Calculated properties

We ran DFT (LDA) on orthorhombic Co3PtCu2 (Amm2, orthorhombic) (remark: doubtful: it includes the strain energy of another functional's geometry) and found that its formation energy per atom is 0.1 eV/atom.